Simulation summary

PBEsol + non-self-consistent spin-orbit coupling on rescaled r²SCAN geometries gives a freestanding (112) thin film (t = 1.09 nm) of NbP [I4₁md, #109] (10-atomic-layer slab with inequivalent surfaces, ordered O overlayer adsorbed on the Nb-terminated top at a coverage of 3.4 atoms nm⁻², current in the [11̄0] direction at 300 K) (remark: not checked against measurements; for the clean film: functionals differ widely on its moments) a ratio to the clean film's ballistic conductance (along the same crystal direction) of 0.555.